1. InTa3O9 [P21/m], (102) surface, ending in 2 O over O, from the bulk band edges: DFT-HSE06 electron affinity (EA) 3.66 eV
2. Sr2ZnAsP [Cmc21], (100) surface, ending in Sr2ZnAsP over Sr2ZnAsP, from the bulk band edges: r2SCAN+rVV10 electron affinity (EA) 2.69 eV
3. Ag2InGaTe2Se2 [C2], (11-1) surface plane, Te-terminated, with Ga beneath, from the bulk band edges: DFT-HSE06 electron affinity (EA) 4.60 eV
4. huntite-type neodymium ferroborate, (11-23) surface plane, O-terminated, with 2 O, O and Nd beneath, from the bulk band edges: r2SCAN+U (remark: 4f levels left out) electron affinity (EA) 4.31 eV
5. KCr5S8 [C2/m], (010) surface plane, KCr5S8-terminated, with KCr5S8 beneath, from the bulk band edges: DFT-HSE06 electron affinity (EA) 3.95 eV
6. NaBa2ReO6 [Fm-3m], (100) surface plane, terminated by half a plane of Ba, with O beneath, from the bulk band edges: DFT-r2SCAN electron affinity (EA) 1.86 eV
7. cadmium orthoborate [Pnnm], (010) surface plane, O-terminated, with B, 2 O and 3 Cd beneath, from the bulk band edges: DFT-r2SCAN electron affinity (EA) 5.87 eV
8. La2Ti3O9 [C2/m], (31-1) surface plane, La2O3-terminated, with Ti3O6 beneath, from the bulk band edges: DFT-r2SCAN electron affinity (EA) 2.31 eV